the gas-phase reaction SiCl3(CH2CH2CH3) + HOSiH2OSiH2OH → SiCl2(CH2CH2CH3)(OSiH2OSiH2OH) + HCl (second reactant: a molecular model of a pair of neighbouring silanols; surface modeled: silica) was studied in ωB97X-D3(BJ), where its Mayer's bond order for the new hydrogen-chlorine bond in the second-listed product equals 0.99.